DFT results

LDA gives Ti2Fe2RhPdAl2 (P-4m2, #115) a computed energy band gap of 0.0 eV. PBEsol gives VFeCoGa (F-43m) a computed energy band gap of 0.0 eV. GW (G0W0 from r2SCAN) gives Mg2Zn4S5Te (P3, #143) a computed energy band gap of 3.8 eV. r2SCAN0 predicts that ordered Ti0.75Zr0.25S2 (R-3m, #166) has a computed energy band gap of 1.6 eV. PBEsol gives Y2Co2In (Immm, #71) a computed energy band gap of 0.0 eV. evGW0@PBEsol predicts that ε-bismuth(III) oxide (ε = +2% along [100], all other strain components zero) has a computed energy band gap of 3.2 eV. As measured, unstrained Bi2O3 (α, monoclinic, P21/c) has a band gap of 2.85 eV. rVV10+SOC gives U4B3C5 (Pmm2, #25) (+3.6% [100] uniaxial strain) a computed energy band gap of 0.0 eV. TM predicts that In4Ga2N3As3 (P3m1, #156) has a computed energy band gap of 0.0 eV. r2SCAN gives Zr2FeNi9 (P4/mmm, #123) a computed energy band gap of 0.0 eV. WC predicts that Sc2Se3 (R-3) has a computed energy band gap of 0.9 eV. As measured, Sc2Se3 (Fddd) has a band gap of 2.13 eV. HSE06+D3(BJ) gives selenium (C2/c, #15) (at 2 GPa) a computed energy band gap of 1.1 eV. When Se (P3121) at ambient pressure is measured, the band gap is 1.8 eV (298 K). GW (G0W0 from PBEsol) gives Rb2Si2Se5 (C2/c, #15) (-3.6% equibiaxial strain in (001)) a computed energy band gap of 3.8 eV. HSE06 predicts that lithium trisilicate (Pbcm, #57) (ε = +1.6% along [100], all other strain components zero) has a computed energy band gap of 7.1 eV. HSE12s+SOC predicts that C4H4GaI3N2 (P-1, #2) (+1.6% biaxial strain in (001), no Poisson relaxation) has a computed energy band gap of 3.2 eV. rSCAN gives ordered KLiSe0.5Te0.5 (P4mm, #99) a computed energy band gap of 2.9 eV. HSE06 gives Ba3Nb2TiO9 (P-3m1, #164) (at 5 GPa) a computed energy band gap of 0.0 eV.